Computed values

formula	symmetry	method	shear modulus μ [GPa]	tensile modulus [GPa]
KPo	No. 194	r²SCAN+rVV10	8	21
Cu2Ga2Y	No. 139	DFT-r2SCAN	38	101